## Al3PdNb2 in #194, hafnium replacing niobium, 1 in 12
DFT-HSE06 results
remark: doubtful: it includes the strain energy of another functional's geometry
substitution energy: 0.00 eV

## SrSnTeO6 in P312
DFT-PBEsol results
remark: without LO-TO splitting
highest zone-center phonon: 660 cm⁻¹

## ZnIn2SnO6 in R3, neutral Sn interstitial, 40-atom cell
HISS results
calculated widest gap near the Fermi level: 1.826 eV
calculated gap between filled and empty levels: 1.494 eV

## Au2Sb in P63/mmc, (11-20) surface, 4.2 Å film
DFT-r2SCAN results
mean distance to the nearest neighbour: 2.650 Å
distance between the film's outermost nuclei: 2.844 Å
shortest distance between two atoms: 2.619 Å

## Sb4Te3 in #12, molybdenum replacing antimony (site 4 of 4), 1 in 24
r2SCAN+rVV10 results
remark: doubtful: it includes the strain energy of another functional's geometry
substitution energy: 0.42 eV

## Nb12VTaZr2 in #44
DFT-PBEsol results
bulk modulus: 167 GPa

## In2Te in #63, (1 0 0) surface plane, 8.7 Å film
r2SCAN+SOC results
remark: doubtful: it includes the strain energy of another functional's geometry
surface energy: 0.31 J/m²

## ordered Ta0.5Nb0.5N in #189, neutral tantalum monovacancy (site 2 of 2), 36-atom cell
DFT-PBEsol results
density of states within about 0.4 eV of the Fermi level: 0.218 states/eV per atom

## Co7PdSi2Ge2 in #6
DFT (LDA) results
density of states within about 0.4 eV of the Fermi level: 1.072 states/eV per atom
spin polarisation near the Fermi level: -14.13 %
largest spin moment on one atom: 0.410 μB

## VTiO3 in #155, neutral vanadium monovacancy, 40-atom cell, from the pure elements
DFT-HSE06 results
remark: not the ground state; doubtful: it includes the strain energy of another functional's geometry
formation energy: 2.77 eV

## full-Heusler FeCo2Si, cadmium replacing cobalt, 1 in 16
GAM results
density of states within about 0.4 eV of the Fermi level: 0.726 states/eV per atom
spin polarisation near the Fermi level: -58.14 %
net spin moment of the cell: 44.33 μB
largest spin moment on one atom: 2.972 μB

## HfPd9Sn2 in P4/mmm, Al substituting for Sn, 1 in 4
WC results
remark: doubtful: it includes the strain energy of another functional's geometry
substitution energy: -0.54 eV

## BaPd2Sb2, (100) film, about 7 Å thick, with Pt for the outermost Pd
optB88-vdW results
work function: 3.86 eV

## Sc2IrO6 in P42/mnm, Yb substituting for Sc, 1 in 8
r2SCAN+SOC results
remark: doubtful: it includes the strain energy of another functional's geometry
substitution energy: 1.11 eV

## AuRhMg2 in #225, (1 1 0) surface plane, 4.5 Å film
DFT-r2SCAN results
density of states within about 0.2 eV of the Fermi level: 0.327 states/eV per atom

## cubic ZrC, rhodium replacing zirconium, 1 in 16
DFT (LDA) results
density of states within about 0.4 eV of the Fermi level: 0.268 states/eV per atom

## Ca3Zn2Si4 in C2/m, (010) surface, 6.1 Å film
DFT (LDA) results
calculated band gap: 0.00 eV

## ordered Al2Te1.5S0.5Se in #8
DFT-PBEsol results
formation energy: -0.58 eV per atom

## TlBaAs in #156, (11-20) surface plane, 9.2 Å film
optB88-vdW results
ionization energy: 3.73 eV

## Co2LaSiP in #107
DFT-PBEsol results
elastic constant C13: 102.4 GPa
elastic constant C33: 142.1 GPa
elastic constant C44: 114.7 GPa
largest spin moment on one atom: 0.542 μB
Poisson's ratio (Hill average): 0.250
longitudinal speed of sound in a polycrystal: 5.781 km/s

## VTeSe4 in C2/m
HSE06+D3(BJ) results
calculated band gap: 0.00 eV

## Hf2Zr2S5Se3 in P3m1, neutral S vacancy (site 2 of 5), 36-atom cell
r2SCAN+D3(BJ) results
mean outward shift of the defect site's first shell of neighbours: 0.370 Å
largest shift of a host atom: 0.386 Å

## Al2AgTi in #99, neutral aluminum monovacancy (next to 4 Ag and 8 Al), 32-atom cell
SG4 results
density of states within about 0.4 eV of the Fermi level: 0.568 states/eV per atom

## Zn2PdNb, (110) thin film, about 8 Å thick (on the ordered crystal's own axes), with Ti for the outermost Nb
DFT-r2SCAN results
density of states within about 0.2 eV of the Fermi level: 0.538 states/eV per atom
spin polarisation near the Fermi level: 8.52 %
largest spin moment on one atom: 1.130 μB